Within r2SCAN meta-GGA, rutile tantalum dioxide (r2SCAN structure) (remark: the lattice has imaginary phonons at 295 K in one or more functionals) is found to have a G/A (ballistic) across (001) of 0.894 ×10¹⁵ S/m², a G/A (ballistic) across (100) of 0.385 ×10¹⁵ S/m², a G/A (ballistic) across (110) of 0.381 ×10¹⁵ S/m², a G/A (ballistic) across (101) of 0.824 ×10¹⁵ S/m² and a G/A (ballistic) across (111) of 0.775 ×10¹⁵ S/m².
An O atom (bonded to 1 In and 2 Ga at 1.88 to 2.13 Å) in In-Ga-Zn oxide (amorphous, 1:3:6 metal atomic ratio) (defect-free, quenched sample 1) was studied in r2SCAN with semicore states (remark: such values missed their lab check; a learned potential made the glass), where its ¹⁷O C_Q equals 5.37 MHz.
the reaction Ta(N(CH3)2)3(NH3)* → Ta(N(CH3)2)2(NH3)* + N(CH3)2* on N-terminated ε-TaN(10-11) was studied in rev-vdW-DF2 (remark: this method missed its lab check), where its activation barrier relative to the adsorbed reactant equals 0.44 eV.
The complex formed by a missing In atom and a N-for-O substitution in IGZO [P2/m] (Ga and Zn ordered in rows, charge 0, spin 1, on the In site with 6 O at a mean 2.19 Å and the O site with 1 Ga and 3 In at a mean 2.15 Å, about C1 symmetry, nucleus: O with 1 Zn at 2.02 Å and 3 In at 2.13 to 2.17 Å, 2.97 Å from the atom with the most spin) was studied in r2SCAN on HSE06 geometries (remark: in a test radical the isotropic part was over 25% off the all-electron value), where its ¹⁷O Fermi contact term equals -9.08 MHz and its ¹⁷O anisotropic hfi parameter (A∥ − a)/2 equals -1.96 MHz.
Within ωB97M-V/SMD//B3LYP-D4 with 12 explicit outer waters and a learned potential's vibrations, the aqueous conversion of [Zn(C3H2O4)(OH)(H2O)4]⁻ (octahedral, singlet, ligand bound by 1 carboxyl O) to [Zn(C3H2O4)(OH)(H2O)3]⁻ (square pyramidal, singlet, ligand bound by 1 carboxyl O) (balanced by liquid water; ligand, in any protonation state: malonate) (remark: not checked against measurements; unsure by about 10 kJ/mol) is found to have a standard free energy change ΔG° at 25 °C of 22.0 kJ mol⁻¹.
Within GGA-PBEsol, LaPd2Ga [Pnma] (r2SCAN structure, axes c < b < a) is found to have a G/A (ballistic) across (111) of 0.303 ×10¹⁵ S/m².
Within RPA@PBEsol//r2SCAN+rVV10, H2O adsorbed on α-quartz SiO2(10-10) with 7.6 vicinal silanols per nm² (coverage 0.76 per nm², intact) (remark: the same calculation in CCSD(T)-corrected RPA+rSE missed its lab check) is found to have an adsorption energy (negative if bound) of -0.48 eV.
Within ωB97X-D3(BJ), gaseous AlI (name: aluminium monoiodide) is found to have a distance between the aluminum and iodine atoms of 2.508 Å.
An O atom (bonded to 4 In; 3.91 Å from the defect) at interstitial H (charge -1; as a hydroxyl; nearest metals Ga at 2.5 Å, Ga at 2.5 Å, In at 2.5 Å, In at 2.6 Å and In at 2.7 Å) in In-Ga-O in the amorphous phase (In:Ga at. ratio 3:1) was studied in r2SCAN meta-GGA (remark: not checked against measurements; a learned potential made the glass; metals trap two of the electrons, and in HSE06 such forms are almost never as stable as charge +1; without the cell's charged background, about 0.2 eV higher per unit of positive charge; with the core hole its sign may differ), where its O 1s BE shift (initial state only) vs. mean O BE of the defect-free film equals 0.19 eV and its initial-state O 1s core-level shift (CLS) from the same atom's binding energy in the pristine structure equals -0.07 eV.
In solute atom at the Σ9 (114) symmetric tilt grain boundary about the [1-10] axis in body-centred cubic Mo (one solute atom per 0.84 nm²) was studied in RPBE (remark: only its sign in r2SCAN was checked against measurements), where its ΔW_sep per solute atom (Rice-Wang), solute at the most stable site of either fracture surface, negative for embrittlement equals -1.31 eV.
CH2CHCHC* → CHCHCHC* + H* on Ru(10-11) was studied in optB88-vdW//rev-vdW-DF2 (remark: not checked against measurements), where its reaction energy E_rxn, non-interacting separate adsorbates equals -0.34 eV.
the reaction Ti(N(CH3)2)N* → TiN* + N(CH3)2* on N/Ti-terminated TiN(100) was studied in optB88-vdW//rev-vdW-DF2 (remark: this method puts whole depositions too far uphill), where its reaction energy E_rxn, non-interacting separate adsorbates equals 1.27 eV.
gaseous IrOBr (name: bromooxoiridium) was studied in ωB97M-V//ωB97X-D3(BJ), where its positive-ion energy change on relaxing from the neutral's geometry equals -0.10 eV.
Within HSE06 ΔSCF on r2SCAN geometries, an In atom (neighbours O at 2.13, 2.16, 2.26, 2.41 and 2.44 Å; H at 1.89 Å; nearest metal In at 3.25 Å; 1.89 Å from the defect) at interstitial H (charge -1; as H on metal; nearest metals In at 1.9 Å, In at 2.0 Å, Zn at 2.5 Å, Ga at 2.7 Å and Zn at 3.1 Å) in In-Ga-Zn oxide (amorphous, 2:2:1 metal atomic ratio) (remark: not checked against measurements; a learned potential made the glass; usually not the lowest form at this charge; includes a lasting rearrangement of the glass; without the cell's charged background, about 0.2 eV higher per unit of positive charge) is found to have an In 3d core-level shift (CLS) from the mean In binding energy in the pristine film of 0.44 eV.
Within HSE06 hybrid DFT, a substitutional Au impurity in diamond (carbon) (in its lowest form at each charge) is found to have a diagonal component of the isotropic elastic dipole tensor, P11 = P22 = P33 (charge state 0, positive for lattice expansion) of 44.9 eV.
Within r2SCAN+rVV10, the band of the bend of NH bonded to three Al (the higher in wavenumber of 2 such; one mode per cell) at the reacting site before the step N-H* + MoO2Cl2 → N-MoO2Cl* + HCl on AlN(10-10) with NH2 and H coadsorbed one per site on all first-layer Al and N atoms respectively (0.9 nm² cell) (remark: not checked against measurements) is found to have an infrared intensity I⊥ (per cell, field perpendicular to the surface plane) of 0.0 km/mol.
Within ωB97X-D3(BJ), gaseous MoH(OSiH2OSiH2OSiH3)Cp2 is found to have a μ_tot of 6.36 D.
Si-O bond breaking by H2O in the water-solvated Si(OH)F2-OSi(OH)3 cluster model of SiO2 (3 further explicit waters, in pure water, associative path) was studied in r2SCAN-D4/SMD//B3LYP-D4 (remark: this method missed its lab check), where its relative Gibbs energy of intermediate 3 (adduct, 25 °C, separated reactants = 0) equals 25.7 kJ mol⁻¹, its TS4 Gibbs energy ΔG referenced to the separate reactants at 25 °C (Si–O bond rupture) equals 31.6 kJ mol⁻¹ and its ΔG(separated reactants → product complex) at 25 °C equals 3.8 kJ mol⁻¹.
Within transition-state theory on r2SCAN+rVV10, tetrakis(dimethylamido)hafnium adsorbed on a full inhibitor layer of (dimethylamino)trimethylsilane (bound by SiMe3(NMe2) + H* → SiC3H9* + C2H7N; 2.0 per nm²) on β-Si3N4(0001) with surface group densities of 6.0 nm⁻² (OH) and 6.0 nm⁻² (NH) (1.50 nm² cell, gas at 10 Pa) (remark: not checked against measurements; the slab has a lower form; with estimated vibrations) is found to have a lg θeq for molecular adsorption at 250 °C, with no reactions considered of -10.8.
the gas-phase dissociative ionization e⁻ + Ru(NH3) → Ru⁺ + NH3 + 2 e⁻ was studied in ωB97M-V//ωB97X-D3(BJ) (remark: not checked against measurements; a ground state's spin is unsure; an atom's spin-orbit lowering may be too small), where its thermochemical threshold Eth(0 K) equals 7.29 eV.
Within rev-vdW-DF2, SiBrI adsorbed on Si-terminated Mo3Si(110) (remark: some starts fell apart, so it may be short-lived) is found to have a Bader charge on the adsorbate (net) of -0.24 e, an adsorbate-induced work function change, one adsorbate per 1.35 nm² of 0.15 eV and a highest harmonic wavenumber of the adsorbate of 439 cm⁻¹.
Within PBE0-D3(BJ), the gas-phase reaction Hf(OiPr)4 + NH3 → Hf(NH2)(OiPr)3 + iPrOH is found to have a magnitude of the imaginary frequency at the transition state of 386 cm⁻¹, an internuclear distance of the partially broken N-H bond in the activated complex of 1.450 Å, an internuclear distance of the partially broken Hf-O bond in the activated complex of 2.258 Å, an O-H distance of the forming bond at the TS of 1.091 Å and a Hf-N distance of the forming bond at the TS of 2.224 Å.
the gas-phase dissociative electron attachment e⁻ + InMe2(SMe) → InMe(SMe)⁻ + CH3 was studied in B2GP-PLYP-D3(BJ)//ωB97X-D3(BJ) (remark: not checked against measurements), where its thermochemical threshold Eth(0 K) equals 0.74 eV.
Dimethylbis(methylcyclopentadienyl)hafnium adsorbed on a full inhibitor layer of bis(dimethylamino)dimethylsilane (bound by SiMe2(NMe2)2 + H* → SiC4H12N* + C2H7N; 1.7 per nm²) on a-HfO2 (6.7 OH/nm²) (1.19 nm² cell) was studied in transition-state theory on HSE06-D3(BJ)//r2SCAN+rVV10 (remark: not checked against measurements; crowded by its periodic images; one patch of a glass that a learned potential made; with estimated vibrations), where its Arrhenius parameter Ea of molecular desorption at 250 °C equals 0.71 eV, its log10(k_des/s⁻¹) for molecular desorption at 150 °C equals 9.9, its log10(k_des/s⁻¹) for molecular desorption at 250 °C equals 11.6 and its log10(k_des/s⁻¹) for molecular desorption at 350 °C equals 12.6.
an O vacancy near an interface of the HfO2/SiO2/Si(001) stack (2.6 Å into the amorphous SiO2 from interface 1, the upper (001) face of Si against SiO2, total charge 0, reaction: among the atoms of Si-Si + HF, a step that breaks F-H and forms Hf-O, O-Hf, Si-H and Si-F) was studied in RPBE (remark: one path at one site in one model; not checked against measurements), where its energy change from the isolated neutral site and gaseous HF to the final state equals -2.58 eV.
the gas-phase reaction SiHCl3 + HI → SiHCl2I + HCl was studied in ωB97X-D3(BJ), where its length of the newly formed Si–I bond in the first product equals 2.40 Å, its Mayer bond order of the first product's new silicon–iodine bond equals 1.21, its net atomic charge of Si in the first product by Hirshfeld partitioning equals 0.30 e, its H–Cl internuclear separation for the new bond in the second-listed product equals 1.28 Å and its H–Cl Mayer bond order in the second product (new bond) equals 0.99.
(CH3)3CN adsorbed on Si-terminated tetragonal WSi2(112) was studied in rev-vdW-DF2 (remark: this method missed its lab check), where its formation energy taking CH4(g), NH3(g) and H2(g) as reference states equals 1.74 eV.
gaseous BMe(OtBu) (name: (tert-butoxo)(methyl)boron) was studied in PBE0-D3(BJ)//ωB97X-D3(BJ) (remark: not checked against measurements), where its IE_v equals 7.03 eV, its IP_ad equals 5.34 eV, its AEA equals -0.05 eV and its vertical electron detachment energy of the anion equals 0.26 eV.
the surface dissociation step NHN* + * → N2* + H* on Hf/N-terminated HfN(100) was studied in RPBE//rev-vdW-DF2 (remark: not checked against measurements; the program warned about an electronic state), where its reaction energy E_rxn, non-interacting separate adsorbates equals -0.56 eV.
the aqueous conversion of [Pb(NH3)3(H2O)2]²⁺ (roughly square pyramidal, singlet) to [Pb(NH3)3]²⁺ (trigonal pyramidal, singlet) (balanced by liquid water) was studied in LC-ωPBE-D3(BJ)/SMD//B3LYP-D4 with no outer waters (remark: not checked against measurements), where its standard free energy change ΔG° at 25 °C equals -12.3 kJ mol⁻¹.
Within HSE06 hybrid DFT, Ge on S's site in 2H-WS2 [P63/mmc] is found to have a zero-phonon energy for hole capture at a centre of charge -2 of 1.05 eV, a Franck–Condon relaxation energy on hole trapping by the -2 charge state of 0.12 eV, a mean phonon energy Eph for capture of a hole by the -2 charge state of 23 meV, a Huang–Rhys factor (lower bound) for hole capture in the -2 charge state of 5.3, a classical barrier for nonradiative hole capture in charge state -2 of 1.74 eV and an Eem (radiative h⁺ capture, initial charge -2) of 0.92 eV.
Within r2SCAN meta-GGA, interstitial H (charge 0; as H on metal; nearest metals Zn at 1.8 Å, Zn at 1.8 Å, Zn at 2.7 Å, Zn at 2.9 Å and Zn at 2.9 Å) in Ga-Zn-O in the amorphous phase (Ga:Zn at. ratio 1:5) (remark: not checked against measurements; a learned potential made the glass; this form is never the stable one in HSE06) is found to have a root-mean-square width of the entire electron spin resonance spectrum arising from indium, gallium and hydrogen hyperfine interactions of 12.0 mT, a residual In, Ga and H hyperfine-induced ESR width without the dominant nucleus (SD of the full spectrum about its centre) of 0.4 mT and an unpaired-spin participation ratio relative to the cell size (about 150 atoms) of 0.066.